Calculated properties

LAK on r²SCAN geometries gives an O atom (bonded to 1 In and 3 Zn; to 1 In and 2 Zn without the defect; 3.81 Å from the defect) at interstitial H (charge -1; as a hydroxyl; nearest metals Zn at 2.4 Å, Zn at 2.4 Å, Zn at 2.4 Å, Ga at 2.6 Å and In at 2.7 Å) in amorphous indium gallium zinc oxide with an atomic ratio of In:Ga:Zn = 1:3:2 (remark: such values missed their lab check; a learned potential made the glass; metals trap two of the electrons, and in HSE06 such forms are almost never as stable as charge +1; includes a lasting rearrangement of the glass) a NQCC C_Q for ¹⁷O of -2.80 MHz. r2SCAN gives amorphous Al<sub>3</sub>O<sub>3</sub>N with one added Ti atom (charge +3, mean over cells) (remark: not checked against measurements; a learned potential made the glass; a lower path may be missing; the glass settles at the lowest site, which raises the barrier) an activation barrier for moving 10 Å from the ground-state site of 3.33 eV. PBEsol predicts that the band of the antisymmetric W-F stretch of F bonded to Ru and W (the lower in wavenumber of 2 such; one mode per cell) at the reacting site before the step WF5* → WF4* + F* (earlier: WF6 dissociates at its bond to F) on Ru(0001) with no preadsorbed species (1.0 nm² cell) has a ⟨d⟩ of the stretching bonds of 2.019 Å. rev-vdW-DF2 gives an ordered monolayer of the phosphonic acid C6H7O3P (R-PO(OH)2 → RPO3H* + H*, R = phenyl, H* on a surface anion) on bare tetragonal SrTiO3(001), SrO-ended (3.3 molecules per nm², 1 per cell) (remark: this kind of calculation missed its lab check; such tilts were far too large; protons moved, so the layer isn't quite the equation's product) a cant angle of the chains from the surface normal of 17 °. r2SCAN gives a Ga atom (bonded to 5 O; 3.72 Å from the defect) at an O vacancy holding two H (charge 0; as two H on metals; the missing O was bonded to 3 Ga; nearest metals Ga at 1.9 Å, Ga at 1.9 Å, Ga at 2.1 Å, Ga at 3.1 Å and Ga at 3.6 Å) in amorphous In-Ga oxide (In:Ga = 1:5) (remark: not checked against measurements; a learned potential made the glass; with the core hole its sign may differ) an initial-state ΔBE(Ga 1s) vs. the Ga mean in the defect-free film of 0.27 eV and an initial-state Ga 1s core-level binding energy shift relative to the same atom in the defect-free structure of 0.02 eV. HSE06-D3(BJ)//r²SCAN+rVV10 predicts that the etch step (*O)2(*SiCl)SiCl → the surface without it + SiCl2(g) (SiCl2 leaving, with its neighbour's Cl; O inserted in two of its back bonds) on chlorine-passivated Si(100)-2×1 surface with one chlorine atom on each dimer atom (1.18 nm² cell) (remark: its k-points omit Γ, so the gap may be too wide) has a calculated band gap of the thin slab before the reaction step, including surface states of 2.06 eV, a highest occupied orbital energy of the initial slab on the absolute vacuum scale of -6.56 eV and an E<sub>LUMO</sub> (slab, before reaction, vs. vacuum) of -4.49 eV. TASK on r²SCAN+rVV10 geometries predicts that a shorted capacitor of wurtzite Al0.67Sc0.33N (0001) on Mo(110) and under Ti-ended TiN(111) (8 cation planes thick, ordered alloy with zigzag chains of the rarer cation, bcc Mo and rock-salt TiN strained to fit the film, abrupt single-domain model, polarized toward the top interface) (remark: not checked against measurements; the top electrode is strained by up to 5.6%) has a through-thickness electric field in the film (positive along P, negative against it) of 4.0 MV/cm. HISS gives a pair made of Si replacing Hf and C replacing O in monoclinic hafnia (on the O site with 3 Hf neighbours at a mean 2.08 Å, net spin 1 μB at charge +3 and 0 μB at charge +2) (remark: it has rearranged away from the named sites; such values missed their lab check) a lattice relaxation energy in charge state +3, starting from the relaxed structure of charge state +2 of 1.60 eV, a Huang–Rhys factor S for relaxation in charge state +3 from the geometry of charge state +2 of 39, an accepting-mode phonon energy ħΩ for charge state +3, along the +3/+2 configuration coordinate of 37 meV, a lattice relaxation energy in charge state +2, starting from the relaxed structure of charge state +3 of 1.51 eV, a Huang–Rhys factor S for relaxation in charge state +2 from the geometry of charge state +3 of 35 and an accepting-mode phonon energy ħΩ for charge state +2, along the +3/+2 configuration coordinate of 39 meV.